Calculated properties

[r2SCAN+rVV10 with HSE06 band edges] orthorhombic BaTeS₃ [Pnma], Cl_S, crystallographic site 4c, frac. coords. [0.13, 0.25, 0.56]: no. of unpaired e⁻ (charge +1) = 0.00, no. of unpaired e⁻ (charge 0) = 1, no. of unpaired e⁻ (charge -1) = 0.00